DFT results

Formula & System & Method & Remark & Fermi level, counted upwards from the conduction band minimum, at which the ion takes two electrons and parts into a neutral O vacancy and a distant ion (charge +1) [eV] \\
\hline
O-site F dopant in a-InGaZnO$_{4}$ & original local environment of the O site: 1 Ga at 1.90 Å, 1 Zn at 2.13 Å, 2 In at 2.18 and 2.25 Å & DD-PBE0 & a learned potential made the glass; not checked against measurements; one site in one model & 0.25 \\